Simulation summary

Calculations on Cs3Cl2Br (P-6m2, #187) with LDA yield an ε_∞ (isotropic average) of 2.615, a n_∞ (orientational average) of 1.617, a birefringence (n_e − n_o) of 0.036 and a lowest q = 0 optical phonon frequency ν_opt (minus sign if imaginary) of 40.54 cm^-1.

With r²SCAN+rVV10, we obtain for InBi (Fm-3m, #225) a near-Fermi-level density of states (DOS, window half-width ≈ 0.2 eV) of 0.609 states/eV per atom and an average band velocity magnitude at E_F of 11.04 10⁵ m/s.